Simulation summary

monoclinic PbSbSe2I (C2/m), P = 1.5 GPa; HSE06; maximum distance from I to its first-shell neighbors: 3.158 Å; dilatation ΔV/V: -5.255 %
monoclinic PtI2Br (C2/c), +1% biaxial strain parallel to (001); HSE06; maximum distance from I to its first-shell neighbors: 3.478 Å
HMnOI (Pmc21), -2% biaxial strain in the (010) plane; r2SCAN; maximum distance from I to its first-shell neighbors: 3.010 Å; out-of-plane strain normal to (010): 1.438 %
monoclinic I2Br (C2), under uniaxial strain of -1% in the [100] direction; r2SCAN+D3(BJ); maximum distance from I to its first-shell neighbors: 2.882 Å